Computed values

Crystal & Space group & Case & Functional & Remark & Result \\
\hline
additional ruthenium atom in the amorphous Zr2Al2O7 matrix & - & in charge state -1, E_F = (E_VBM + E_CBM)/2, averaged over the most favourable site per cell & DD-PBE0 on r²SCAN geometries & not checked against measurements; a learned potential made the glass & insertion energy relative to an isolated Ru atom -0.42 eV \\
Ru & Fm-3m & in tension along [100], other stresses relaxed & r²SCAN & past the first instability in r2SCAN & true stress at 7.5% elongation 24.4 GPa; true stress at 10% elongation 31.3 GPa; true stress at 12.5% elongation 37.5 GPa; true stress at 15% elongation 42.6 GPa; true stress at 17.5% elongation 46.2 GPa; true stress at 20% elongation 48.4 GPa \\
addition reaction WOCl4 + NH3 → W(NH2)(OH)Cl4 in the gas phase & - & - & ωB97M-V//ωB97X-D3(BJ) & not checked against measurements & H(TS) − H(separated reactants) at 298 K on the singlet (S = 0) surface 123.8 kJ mol⁻¹ \\
tungsten (W) & Im-3m & free-standing (111) nanofilm (thickness 3.02 nm), 33 ML thick & r²SCAN & - & relaxed interlayer spacing d_1,2 (layers numbered from the top) 0.721 angstrom; relaxed interlayer spacing d_2,3 (layers numbered from the top) 0.701 angstrom; relaxed interlayer spacing d_3,4 (layers numbered from the top) 1.068 angstrom \\
the aqueous cleavage of the Si-O bond of Si(OSi(OH)3)(OH)2-OSi(OH)3 (a cluster model of SiO2) by acid hydrolysis with H3O⁺ & - & 3 further explicit waters, etchant at 1 mol/L, associative path & ωB97M-V/SMD//B3LYP-D4 & this method missed its lab check; probably too high, as the hydronium must stay beside the bond & Gibbs free energy barrier at 25 °C (largest rise from the reactants or any preceding minimum) 82.8 kJ mol⁻¹; common logarithm of the transition-state theory (TST) rate per bond per second in 1 molar etchant at 25 °C -1.7; per-bond log_10(k_TST/L mol⁻¹ s⁻¹) at 25 °C in the dilute limit -1.7 \\
previously adsorbate-free (110) face of rutile-structure SnO2 loaded with 2.3 HCl per square nanometer & - & surface area of 1.29 nm² per cell & r²SCAN+rVV10 & from a provisional projection; sensitive to the slab's thickness & mean ICOHP of the intact O–Sn back bonds before modification, for surface O bonded to 1 H of the added atoms -6.07 eV; mean ICOHP per intact O–Sn back bond in the modified surface, surface O carrying 1 added H -4.21 eV \\
indium zinc oxide (amorphous, 1 In per 5 Zn) & - & O atom (bonded to 4 Zn at 1.92 to 2.06 Å) (the lower in coupling of 2 such), melt-quench model no. 1, without defects & LAK on r²SCAN geometries & such values missed their lab check; a learned potential made the glass & NQCC C_Q for ¹⁷O -1.92 MHz \\
bare Mo(110) & - & reaction MoCl5 → MoCl4* + Cl* at a full inhibitor layer of diethyl disulfide (bound by Et2S2 → 2 C2H5S*; 2.6 per nm²), less one molecule per cell,, 1.54 nm² cell, gas at 10 Pa & transition-state theory on rev-vdW-DF2//r²SCAN+rVV10 & not checked against measurements; an unconfirmed saddle; the inhibitors move aside, over an unknown barrier; with estimated vibrations & Arrhenius parameter E_a for the rate constant from the adsorbed state at 400 °C 0.13 eV; log10 of the rate constant from the adsorbed state in s⁻¹ at 400 °C 12.3; log10(k_rev/s⁻¹) at 400 °C 11.4; log10 of the one-way (forward) rate per site in s⁻¹ at 400 °C, with no reverse reaction 4.1 \\
gas-phase dissociation Si(NHMe) → Si + NHMe & - & - & B2GP-PLYP-D3(BJ)//ωB97X-D3(BJ) & not checked against measurements & bond dissociation energy at 0 K 4.15 eV \\
InMo6S8 & R-3 & structure optimized with r2SCAN & r²SCAN & - & ballistic-limit conductance per cross-sectional area, current crossing the (0001) plane 0.234 ×10¹⁵ S/m²; ballistic-limit conductance per cross-sectional area, current crossing the (10-10) plane 0.161 ×10¹⁵ S/m²; ballistic-limit conductance per cross-sectional area, current crossing the (11-20) plane 0.159 ×10¹⁵ S/m²; ballistic-limit conductance per cross-sectional area, current crossing the (10-11) plane 0.196 ×10¹⁵ S/m² \\
reaction Ti(N(CH3)2)2Cl* → Ti(N(CH3)2)Cl* + N(CH3)2* on Al-terminated γ-TiAl(110) & - & - & harmonic transition-state theory on RPBE//rev-vdW-DF2 & may include the slab's own magnetism & log10 k_fwd (s⁻¹) at 200 °C 3.7; log10 k_fwd (s⁻¹) at 300 °C 5.2; log10 k_fwd (s⁻¹) at 400 °C 6.3; base-10 logarithm of the per-site reverse rate constant in s⁻¹ at 300 °C and unit coverages 5.3 \\
IGZO (InGaZnO4) & P2/m & substitutional sulfur impurity at the oxygen site, Ga and Zn ordered in rows, charge +1, spin 1/2, on the O site with 2 Ga and 2 Zn at a mean 2.03 Å, about Cs symmetry, nucleus: Ga with 3 O at 1.82 to 1.89 Å and 1 S at 2.25 Å, 2.25 Å from the atom with the most spin, mean of 2 alike & PBEsol on HSE06 geometries & this charge is never the stable one & integrated spin magnetization in the atom's Voronoi volume -0.003 electrons \\
HfO2/Ge(001) & - & O atom (bonded to 2 Hf at 1.94 to 2.00 Å with an angle of 124°; 1.6 Å into the amorphous HfO2 from the interface) in a stack & PBEsol ΔSCF on HSE06 geometries & atoms' shifts narrowly missed their lab check; one small model of the interface & O 1s binding energy shift relative to the average inside the amorphous HfO2 -0.34 eV; initial-state contribution to the O 1s core-level shift relative to the mean line inside the amorphous HfO2 -0.15 eV; final-state contribution to the O 1s core-level shift relative to the mean line inside the amorphous HfO2 -0.19 eV \\
wurtzite Al0.67Sc0.33N alloyed with Gd at 12.5% of the cation sites & - & fully relaxed Al26Sc16Gd6N48 supercell, one special quasi-random structure & HSE & the same calculation in r2SCAN+rVV10 missed its lab check & ε_∞,⊥ 5.08; ion-clamped dielectric constant parallel to c 5.28 \\
gas-phase dissociation W(O)Me2⁺ → W(O)Me + CH3⁺ & - & - & ωB97M-V//ωB97X-D3(BJ) & not checked against measurements & ΔE_diss(0 K) 5.65 eV \\
SiBr2Cl2(ads) → SiBr2Cl(ads) + Cl(ads) on Si-terminated tetragonal MoSi2(112) & - & - & harmonic transition-state theory on RPBE//rev-vdW-DF2 & the reactant is unbound in this method, so this means little & log10 k_fwd (s⁻¹) at 200 °C 4.8; log10 k_fwd (s⁻¹) at 300 °C 6.4; log10 k_fwd (s⁻¹) at 400 °C 7.5 \\
reaction Si(CH3)(OCH(CH2N(CH3)2)(CH3))* → SiOCH(CH2N(CH3)2)(CH3)* + CH3* on Cu(111) & - & - & optB88-vdW//rev-vdW-DF2 & the same calculation in rev-vdW-DF2 missed its lab check & activation energy (E_a) relative to the adsorbed reactant state 1.47 eV \\
gaseous Co(tmeda)Cl2 & - & tmeda: tetramethylethylenediamine & PBE0-D3(BJ) & - & permanent dipole moment 8.49 D; highest occupied molecular orbital energy -6.47 eV; calculated HOMO/LUMO gap, ΔE(H-L) 5.11 eV; E_ZPE 602.7 kJ mol⁻¹; S⦵ at 298 K 511 J/(mol K) \\
the Si vacancy on Si-terminated I4/mmm Pt2Si(001) & - & ideal cut, lowest-energy termination & PBEsol + transition-state theory with r²SCAN vibrations & the same calculation in r2SCAN missed its lab check on pure metals' adatoms; this ideal face wouldn't be stable in equilibrium & log10 of the defect diffusion coefficient in cm²/s at 300 °C -13.4 \\
formation of InF(OH)2(H2O) and In(OH)3(H2O) from H2O and In(OH)2(OInF(OH)(H2O))(H2O) in aqueous solution & - & undissociated species, c = 1 mol/L, pure H2O as implicit solvent only & ωB97M-V/SMD//B3LYP-D4 & checked against only a few measurements & reaction Gibbs energy Δ_rG at 25 °C 34.6 kJ mol⁻¹; change in electronic energy on reaction 71.9 kJ mol⁻¹ \\
NH2-functionalized α-cristobalite SiO2(101) (4.9 groups/nm²) & - & C atom (in C9H24HfN3; bonded to 2 H, N and C; one of 3 alike) of the adsorbed product of the step N-H* + Hf(NEtMe)4 → N-Hf(NEtMe)3* + HNEtMe, at a coverage of 0.61/nm² & HSE06 ΔSCF on r²SCAN+rVV10 geometries & its lab check passed, but had no case like this; one of several forms of this termination; the surface is metastable, as it has a lower form; the product may have lower forms & C 1s binding energy (referenced to the vacuum level of the adsorbate-free surface, calibrated to one measured line) 289.87 eV \\
HZO (HfZrO4) & Pc & silicon–silicon defect pair (Si(Hf)–Si(Hf)), polar orthorhombic phase, Hf and Zr in alternate (001) planes, charge 0, atom: Si with 5 O at 1.71 to 1.86 Å, part of the defect & r²SCAN & - & ground-state q_Bader(Si) 3.19 e \\
gas-phase dissociation nBuOH → CH3CH2CH2CH2O + H & - & parent molecule: 1-butanol & ωB97M-V//ωB97X-D3(BJ) & not checked against measurements & bond dissociation energy at 0 K 4.32 eV \\
gas-phase reaction BCl2Br → BCl2 + Br & - & - & r²SCAN-D4//PBE0-D3(BJ) & not checked against measurements & BDE_298 403.3 kJ mol⁻¹ \\